Crystal	Case	Functional	Remark	Harmonic wavenumber [cm-1]	Harmonic wavenumber with D in place of H [cm-1]
α-cristobalite SiO2(101) slab bearing 4.9 single silanols (≡Si-OH) per square nanometer of surface	band of the Si-O stretch of O bonded to Hf and Si (mixed with the Hf-O stretch of O bonded to Hf and Si; one mode per cell) at the reacting site before the step Hf-O-H* + SiMe3(NMe2) → Hf-O-SiMe3* + HNMe2 (earlier: HfCl4 binds at O-H and loses Cl as HCl, then H2O replaces the grafted group's Cl with OH, releasing HCl (three times)), in-plane cell area of 1.6 nm²	r2SCAN+rVV10	such values missed their lab check in r2SCAN+rVV10	1050	1046